Simulation summary

When CdInPS (space group R3m, no. 160) is calculated with DFT (PBEsol), the C33 is 110.4 GPa, the C44 is 21.27 GPa, the Poisson's ratio νH in the Hill approximation is 0.326, the longitudinal sound velocity vl (polycrystalline) is 4.497 km s⁻¹, the transverse wave speed cT in a polycrystalline solid is 2.283 km s⁻¹ and the θD^el is 260.1 K. We ran DFT (PBEsol) on Ti2V2Si4As3P (space group I4mm, no. 107) and found that its C33 is 324.9 GPa, its C44 is 107.4 GPa, its Poisson's ratio νH in the Hill approximation is 0.195, its longitudinal sound velocity vl (polycrystalline) is 7.540 km s⁻¹, its transverse wave speed cT in a polycrystalline solid is 4.641 km s⁻¹ and its θD^el is 626.7 K. We ran r2SCAN meta-GGA on Au2CuPbTe4 (space group I-42m, no. 121) and found that its C33 is 60.38 GPa, its C44 is 17.82 GPa, its Poisson's ratio νH in the Hill approximation is 0.392, its longitudinal sound velocity vl (polycrystalline) is 2.946 km s⁻¹, its transverse wave speed cT in a polycrystalline solid is 1.242 km s⁻¹ and its θD^el is 132.9 K. We ran HSE06 hybrid DFT on BAl3P3As (space group P3m1, no. 156) and found that its C33 is 234.2 GPa, its C44 is 43.74 GPa, its Poisson's ratio νH in the Hill approximation is 0.262, its calculated Vickers hardness (empirical relation) is 8.053 GPa, its longitudinal sound velocity vl (polycrystalline) is 7.598 km s⁻¹ and its transverse wave speed cT in a polycrystalline solid is 4.314 km s⁻¹. When CdGeCl6 (space group R-3, no. 148) is calculated with r2SCAN meta-GGA, the C33 is 70.64 GPa, the C44 is 19.98 GPa, the Poisson's ratio νH in the Hill approximation is 0.269, the longitudinal sound velocity vl (polycrystalline) is 3.931 km s⁻¹, the transverse wave speed cT in a polycrystalline solid is 2.211 km s⁻¹ and the θD^el is 256.6 K. We ran DFT (PBEsol) on Rh3NiAl4 (space group P4/mmm, no. 123) and found that its C33 is 257.5 GPa, its C44 is 119.4 GPa, its Poisson's ratio νH in the Hill approximation is 0.307, its longitudinal sound velocity vl (polycrystalline) is 6.457 km s⁻¹, its transverse wave speed cT in a polycrystalline solid is 3.409 km s⁻¹ and its θD^el is 485.0 K. We ran DFT (PBEsol) on CaNiCoC2 (space group I-4m2, no. 119) and found that its C33 is 194.1 GPa, its C44 is 26.47 GPa, its Poisson's ratio νH in the Hill approximation is 0.329, its longitudinal sound velocity vl (polycrystalline) is 6.243 km s⁻¹, its transverse wave speed cT in a polycrystalline solid is 3.150 km s⁻¹ and its θD^el is 469.0 K. When CaGa2Bi2 (space group P63/mmc, no. 194) is calculated with DFT (PBEsol), the C33 is 62.77 GPa, the C44 is 22.62 GPa, the Poisson's ratio νH in the Hill approximation is 0.269, the longitudinal sound velocity vl (polycrystalline) is 3.231 km s⁻¹, the transverse wave speed cT in a polycrystalline solid is 1.816 km s⁻¹ and the θD^el is 194.8 K. We ran r2SCAN meta-GGA on Ta2NiSi2 (space group P4/mbm, no. 127) and found that its C33 is 298.9 GPa, its C44 is 154.3 GPa, its Poisson's ratio νH in the Hill approximation is 0.294, its longitudinal sound velocity vl (polycrystalline) is 5.652 km s⁻¹, its transverse wave speed cT in a polycrystalline solid is 3.054 km s⁻¹ and its θD^el is 419.4 K. We ran DFT (PBEsol) on Sr4Rh2Au2CN (space group I4/mmm, no. 139) and found that its C33 is 298.7 GPa, its C44 is 21.90 GPa, its Poisson's ratio νH in the Hill approximation is 0.286, its longitudinal sound velocity vl (polycrystalline) is 4.037 km s⁻¹, its transverse wave speed cT in a polycrystalline solid is 2.211 km s⁻¹ and its θD^el is 263.3 K. When InGaAl5As7 (space group R3m) is calculated with HSE06 hybrid DFT, the C33 is 145.9 GPa, the C44 is 36.97 GPa, the Poisson's ratio νH in the Hill approximation is 0.256, the calculated Vickers hardness (empirical relation) is 6.350 GPa, the longitudinal sound velocity vl (polycrystalline) is 5.509 km s⁻¹ and the transverse wave speed cT in a polycrystalline solid is 3.155 km s⁻¹. When Ag2Cu7 (space group P-31m) (on the lattice of Ni2Cu7) is calculated with DFT (PBEsol), the C33 is 458.2 GPa, the C44 is 71.43 GPa, the Poisson's ratio νH in the Hill approximation is 0.363, the longitudinal sound velocity vl (polycrystalline) is 6.058 km s⁻¹, the transverse wave speed cT in a polycrystalline solid is 2.807 km s⁻¹ and the θD^el is 422.6 K. We ran DFT (PBEsol) on Mg2AuAlTe4 (space group I-42m, no. 121) (at the lattice parameters of Mg2AgAlTe4) and found that its C33 is 55.30 GPa, its C44 is 18.17 GPa, its Poisson's ratio νH in the Hill approximation is 0.350, its longitudinal sound velocity vl (polycrystalline) is 3.496 km s⁻¹, its transverse wave speed cT in a polycrystalline solid is 1.678 km s⁻¹ and its θD^el is 177.8 K. We ran DFT (PBEsol) on Pd5Pt (space group P-62m, no. 189) and found that its C33 is 316.4 GPa, its C44 is 34.38 GPa, its Poisson's ratio νH in the Hill approximation is 0.394, its longitudinal sound velocity vl (polycrystalline) is 4.532 km s⁻¹, its transverse wave speed cT in a polycrystalline solid is 1.894 km s⁻¹ and its θD^el is 260.5 K. When Co2NiCu (space group P4mm) is calculated with DFT (PBEsol), the C33 is 277.6 GPa, the C44 is 143.0 GPa, the Poisson's ratio νH in the Hill approximation is 0.309, the longitudinal sound velocity vl (polycrystalline) is 6.025 km s⁻¹, the transverse wave speed cT in a polycrystalline solid is 3.164 km s⁻¹ and the θD^el is 479.4 K. When ruthenium tetraoxide (RuO4) (space group I-42m, no. 121) is calculated with r2SCAN+D3(BJ), the C33 is 27.76 GPa, the C44 is 12.73 GPa and the Poisson's ratio νH in the Hill approximation is 0.211. We ran HSE06 hybrid DFT on Ti2MnRh2CuGa2 (space group P-4m2, no. 115) and found that its C33 is 269.7 GPa, its C44 is 114.7 GPa, its Poisson's ratio νH in the Hill approximation is 0.291, its longitudinal sound velocity vl (polycrystalline) is 6.092 km s⁻¹, its transverse wave speed cT in a polycrystalline solid is 3.309 km s⁻¹ and its θD^el is 462.2 K. When SrMg6Zn4 (space group P-6m2, no. 187) is calculated with r2SCAN meta-GGA, the C33 is 96.08 GPa, the C44 is 36.56 GPa, the Poisson's ratio νH in the Hill approximation is 0.242, the longitudinal sound velocity vl (polycrystalline) is 4.840 km s⁻¹, the transverse wave speed cT in a polycrystalline solid is 2.822 km s⁻¹ and the θD^el is 337.0 K. We ran BEEF-vdW on In2CN2O2 (space group P63/mmc) and found that its C33 is 176.5 GPa, its C44 is 14.87 GPa, its Poisson's ratio νH in the Hill approximation is 0.431, its longitudinal sound velocity vl (polycrystalline) is 5.141 km s⁻¹, its transverse wave speed cT in a polycrystalline solid is 1.787 km s⁻¹ and its θD^el is 256.6 K. When La3CuPbS7 (space group P63) is calculated with HSE06 hybrid DFT, the C33 is 41.07 GPa, the C44 is 31.01 GPa, the Poisson's ratio νH in the Hill approximation is 0.304, the longitudinal sound velocity vl (polycrystalline) is 3.791 km s⁻¹, the transverse wave speed cT in a polycrystalline solid is 2.012 km s⁻¹ and the θD^el is 232.5 K. When Mg4PdHg2 (space group R-3m, no. 166) is calculated with r2SCAN meta-GGA, the C33 is 112.7 GPa, the C44 is 19.29 GPa, the Poisson's ratio νH in the Hill approximation is 0.322, the longitudinal sound velocity vl (polycrystalline) is 3.618 km s⁻¹, the transverse wave speed cT in a polycrystalline solid is 1.856 km s⁻¹ and the θD^el is 226.9 K. We ran HSE06 hybrid DFT on TaCo2Al5 (space group I4/mmm) and found that its C33 is 282.9 GPa, its C44 is 121.0 GPa, its Poisson's ratio νH in the Hill approximation is 0.201, its longitudinal sound velocity vl (polycrystalline) is 6.947 km s⁻¹, its transverse wave speed cT in a polycrystalline solid is 4.251 km s⁻¹ and its θD^el is 587.9 K. We ran r2SCAN meta-GGA on Ag6Co (space group R-3, no. 148) and found that its C33 is 172.1 GPa, its C44 is 27.17 GPa, its largest local magnetic moment (spin contribution) is 2.060 μ_B, its Poisson's ratio νH in the Hill approximation is 0.369, its longitudinal sound velocity vl (polycrystalline) is 3.850 km s⁻¹ and its transverse wave speed cT in a polycrystalline solid is 1.756 km s⁻¹. When LiCaBN2 (space group I-4m2, no. 119) is calculated with HSE06 hybrid DFT, the C33 is 102.1 GPa, the C44 is 6.89 GPa, the Poisson's ratio νH in the Hill approximation is 0.399, the longitudinal sound velocity vl (polycrystalline) is 6.872 km s⁻¹, the transverse wave speed cT in a polycrystalline solid is 2.812 km s⁻¹ and the θD^el is 375.1 K.